Computed values

- W3NbS8 (P-6m2): PET-OMat-S (machine-learned potential) (remark: doubtful: it includes the strain energy of another functional's geometry) enthalpy of formation -0.83 eV/atom
- YFeGe3 (Cmmm): DFT (PBE) enthalpy of formation -0.43 eV/atom